First-principles data

Task: estimate the GGA-PBEsol result for MgSiN2 (P3m1).
Answer: theoretical density 3.071 g/cm^3, ⟨dNN⟩ 1.785 Å, a 3.086 Å, cell parameter along the c axis 5.272 Å and Mg-site bond length averaged over the 4 nearest neighbours 2.004 Å
In experiments on MgSiN2 (Pna21), the density is 3140 kg/m³ (ceramic, 300 K).

Q: What does PBE+U give for orthorhombic VTmSi₂O₇ (Cmme, No. 67)?
A: The volume is 10.8 Å³/atom.

Q: What does GGA-PBE give for Mn5Si3-type pentamolybdenum trisilicide (remark: doubtful: the average over energy may be far from the value at the Fermi level itself, and can even change the other way)?
A: The D(E) averaged from about 0.4 eV below to about 0.4 eV above EF is 0.829 states/eV per atom.

Q: What does GGA-PBE give for rhombohedral ordered Sc₀.₅In₀.₅N (R3m, No. 160)?
A: The K0 is 131 GPa.

Q: What does AM05 give for trigonal VTa₂Si₃C₆ (P3m1, No. 156)?
A: The D(E) averaged from about 0.4 eV below to about 0.4 eV above EF is 0.399 states/eV per atom.

Q: What does GGA-PBE give for tetragonal ordered Ta₀.₅Nb₀.₅S₄ (P422, No. 89) (remark: without LO-TO splitting)?
A: The maximum zone-center phonon frequency (no LO-TO splitting) is 365 cm-1.

Task: estimate the PBE+D3(BJ) result for trigonal SnZrTe₄ (P3m1, No. 156).
Answer: volume 30.3 Å³/atom

Task: estimate the PBE+D2 result for a sheet of Ge2PBr (+2% biaxial strain in its plane).
Answer: CBM effective mass 0.18 m₀

Task: estimate the PET-MAD-S 1.6 (machine-learned potential) result for cubic SnZrSrBaO₆ (F4̄3m, No. 216).
Answer: volume 14.2 Å³/atom

Q: What does PET-OMat-S (machine-learned potential) give for cubic SnMn₄N₄ (P4̄3m, No. 215)?
A: The formation energy from the elements is -0.09 eV/atom.

Task: estimate the GGA-PBEsol result for Sn2GeSiO8 (Cmm2).
Answer: volume 10.4 Å³/atom

Task: estimate the r²SCAN result for cubic ordered BaZr₀.₅Ti₀.₅O₃ (Fm3̄m, No. 225) (remark: doubtful: it includes the strain energy of another functional's geometry).
Answer: formation energy from the elements -3.52 eV/atom